Calculations on Sb-121 Mossbauer data on Sr2Cu4SbAs3 in #115 with r²SCAN yield an isomeric shift of Sb referred to InSb of -0.82 mm/s, an eQV_zz(Sb) of 12.69 mm/s, a main component Vzz of the EFG tensor at Sb of -28.9 ×10²¹ V/m² and a η of the EFG at Sb of 0.00.

Calculations on Sb-121 Mossbauer data on Nb4SbS8 in #194 with r²SCAN yield an isomeric shift of Sb referred to InSb of -8.06 mm/s, an eQV_zz(Sb) of -2.68 mm/s, a main component Vzz of the EFG tensor at Sb of 6.10 ×10²¹ V/m² and a η of the EFG at Sb of 0.00.

Calculations on Sb-121 Mossbauer data on Ba2SnSbAs in #11 with r2SCAN+rVV10 yield an isomeric shift of Sb referred to InSb of -0.01 mm/s, an eQV_zz(Sb) of 13.40 mm/s, a main component Vzz of the EFG tensor at Sb of -30.6 ×10²¹ V/m² and a η of the EFG at Sb of 0.55.

With r2SCAN+rVV10, we obtain for the 121Sb Mössbauer spectrum of BaCuSb in P63/mmc an isomeric shift of Sb referred to InSb of 1.67 mm/s, an eQV_zz(Sb) of 4.17 mm/s, a main component Vzz of the EFG tensor at Sb of -9.50 ×10²¹ V/m² and a η of the EFG at Sb of 0.00.

With r2SCAN+rVV10, we obtain for Sb-121 Mossbauer data on RbK3ZnSb2 in #194 an isomeric shift of Sb referred to InSb of 0.79 mm/s, an eQV_zz(Sb) of -4.30 mm/s, a main component Vzz of the EFG tensor at Sb of 9.81 ×10²¹ V/m² and a η of the EFG at Sb of 0.00.

Calculations on the 121Sb Mössbauer spectrum of BaGaSbO5 in C2/c with r²SCAN yield an isomeric shift of Sb referred to InSb of 8.52 mm/s, an eQV_zz(Sb) of -2.51 mm/s, a main component Vzz of the EFG tensor at Sb of 5.73 ×10²¹ V/m² and a η of the EFG at Sb of 0.30.

Calculations on the 121Sb Mössbauer spectrum of Rb3Bi2SbTe6 in C2/m with r2SCAN+rVV10 yield an isomeric shift of Sb referred to InSb of -7.37 mm/s, an eQV_zz(Sb) of -0.28 mm/s, a main component Vzz of the EFG tensor at Sb of 0.65 ×10²¹ V/m² and a η of the EFG at Sb of 0.03.

With r2SCAN+rVV10, we obtain for Sb-121 Mossbauer data on VSbF10 in #2 an isomeric shift of Sb referred to InSb of 9.77 mm/s, an eQV_zz(Sb) of 3.53 mm/s, a main component Vzz of the EFG tensor at Sb of -8.06 ×10²¹ V/m² and a η of the EFG at Sb of 0.64.

Calculations on Sb-121 Mossbauer data on PtGeSb in #14 with r²SCAN yield an isomeric shift of Sb referred to InSb of -0.18 mm/s, an eQV_zz(Sb) of -3.73 mm/s, a main component Vzz of the EFG tensor at Sb of 8.51 ×10²¹ V/m² and a η of the EFG at Sb of 0.78.

With r²SCAN, we obtain for Sb-121 Mossbauer data on GaCrSbO6 in #102 an isomeric shift of Sb referred to InSb of 8.03 mm/s, an eQV_zz(Sb) of -1.98 mm/s, a main component Vzz of the EFG tensor at Sb of 4.52 ×10²¹ V/m² and a η of the EFG at Sb of 0.26.

With r²SCAN, we obtain for Sb-121 Mossbauer data on Y7SbS5 in #63 an isomeric shift of Sb referred to InSb of 1.68 mm/s, an eQV_zz(Sb) of 6.19 mm/s, a main component Vzz of the EFG tensor at Sb of -14.1 ×10²¹ V/m² and a η of the EFG at Sb of 0.66.

With r²SCAN, we obtain for Sb-121 Mossbauer data on Ni7GaSb2 in #139 an isomeric shift of Sb referred to InSb of 2.06 mm/s, an eQV_zz(Sb) of 4.73 mm/s, a main component Vzz of the EFG tensor at Sb of -10.8 ×10²¹ V/m² and a η of the EFG at Sb of 0.00.

Calculations on the 121Sb Mössbauer spectrum of AgCuSbO4 in Imma with r²SCAN yield an isomeric shift of Sb referred to InSb of 6.93 mm/s, an eQV_zz(Sb) of -4.12 mm/s, a main component Vzz of the EFG tensor at Sb of 9.41 ×10²¹ V/m² and a η of the EFG at Sb of 0.71.

Calculations on the 121Sb Mössbauer spectrum of Rb5SbO5 in C2 with r²SCAN yield an isomeric shift of Sb referred to InSb of 6.44 mm/s, an eQV_zz(Sb) of -2.48 mm/s, a main component Vzz of the EFG tensor at Sb of 5.65 ×10²¹ V/m² and a η of the EFG at Sb of 0.54.

With r²SCAN, we obtain for Sb-121 Mossbauer data on ZrPd6Sb in #123 an isomeric shift of Sb referred to InSb of 1.11 mm/s, an eQV_zz(Sb) of -0.87 mm/s, a main component Vzz of the EFG tensor at Sb of 1.98 ×10²¹ V/m² and a η of the EFG at Sb of 0.00.

With r²SCAN, we obtain for Sb-121 Mossbauer data on Zr4SiC2Sb in #187 an isomeric shift of Sb referred to InSb of 0.21 mm/s, an eQV_zz(Sb) of 10.35 mm/s, a main component Vzz of the EFG tensor at Sb of -23.6 ×10²¹ V/m² and a η of the EFG at Sb of 0.00.

With r²SCAN, we obtain for Sb-121 Mossbauer data on Ni2ScSbO6 in #146 an isomeric shift of Sb referred to InSb of 7.52 mm/s, an eQV_zz(Sb) of -0.59 mm/s, a main component Vzz of the EFG tensor at Sb of 1.34 ×10²¹ V/m² and a η of the EFG at Sb of 0.00.

Calculations on Sb-121 Mossbauer data on Cs4GeSb2Cl12 in #166 with r2SCAN+rVV10 yield an isomeric shift of Sb referred to InSb of -9.25 mm/s, an eQV_zz(Sb) of 2.89 mm/s, a main component Vzz of the EFG tensor at Sb of -6.59 ×10²¹ V/m² and a η of the EFG at Sb of 0.00.

With r²SCAN, we obtain for the 121Sb Mössbauer spectrum of SmIrSb in Pnma an isomeric shift of Sb referred to InSb of 2.23 mm/s, an eQV_zz(Sb) of -2.61 mm/s, a main component Vzz of the EFG tensor at Sb of 5.94 ×10²¹ V/m² and a η of the EFG at Sb of 0.20.

With r2SCAN+rVV10, we obtain for Sb-121 Mossbauer data on SrSbF in #11 an isomeric shift of Sb referred to InSb of -1.11 mm/s, an eQV_zz(Sb) of 20.42 mm/s, a main component Vzz of the EFG tensor at Sb of -46.6 ×10²¹ V/m² and a η of the EFG at Sb of 0.10.

With r²SCAN, we obtain for the 121Sb Mössbauer spectrum of Pd3Au2Sb2 in C2/m an isomeric shift of Sb referred to InSb of -1.11 mm/s, an eQV_zz(Sb) of 2.14 mm/s, a main component Vzz of the EFG tensor at Sb of -4.89 ×10²¹ V/m² and a η of the EFG at Sb of 0.35.

With r²SCAN, we obtain for Sb-121 Mossbauer data on Th2SbN2 in #139 an isomeric shift of Sb referred to InSb of -0.47 mm/s, an eQV_zz(Sb) of 15.89 mm/s, a main component Vzz of the EFG tensor at Sb of -36.3 ×10²¹ V/m² and a η of the EFG at Sb of 0.00.

Calculations on Sb-121 Mossbauer data on PdSb2S4 in #14 with r2SCAN+rVV10 yield an isomeric shift of Sb referred to InSb of -5.37 mm/s, an eQV_zz(Sb) of 9.89 mm/s, a main component Vzz of the EFG tensor at Sb of -22.6 ×10²¹ V/m² and a η of the EFG at Sb of 0.44.

With r2SCAN+rVV10, we obtain for Sb-121 Mossbauer data on Sn4SbSeS2 in #10 an isomeric shift of Sb referred to InSb of -0.11 mm/s, an eQV_zz(Sb) of -1.54 mm/s, a main component Vzz of the EFG tensor at Sb of 3.52 ×10²¹ V/m² and a η of the EFG at Sb of 0.09.